With HSE06-D3//r2SCAN+rVV10, we obtain for OH adsorbed on α-cristobalite SiO2(101) with 4.9 Si-CH3 per nm² (coverage 0.61 per nm², intact) (remark: not checked against measurements; at best metastable, as a reacted form is lower in r2SCAN+rVV10) an E_slab+ads − E_slab − E_ads,free of -0.28 eV. With harmonic transition-state theory on rev-vdW-DF2, we obtain for MoH* → Mo* + H* on Mo(110) (remark: this method missed its lab check on barriers) a log10 of the forward rate constant in s⁻¹ at 200 °C of 11.9, a log10 of the forward rate constant in s⁻¹ at 300 °C of 12.1, a log10 of the forward rate constant in s⁻¹ at 400 °C of 12.3 and a log10 of the reverse rate coefficient in s⁻¹ per surface site at 300 °C, for unit coverages of the reacting species of 10.6.